* orthorhombic Ra3PbS4 (Pmmm): r2SCAN+rVV10 average electron effective mass 0.32 m_0
* tetragonal Ti4NbPt5 (P4/mmm): r2SCAN meta-GGA (remark: metallic, and in good metals electrons carry most of the heat) Pugh's ratio B/G 2.13, longitudinal acoustic velocity 5.13 km s⁻¹, v_t 2.76 km s⁻¹, Debye sound velocity v_D 3.08 km s⁻¹, Debye characteristic temperature 367 K, minimum lattice thermal conductivity κ_min 0.95 W/(m K)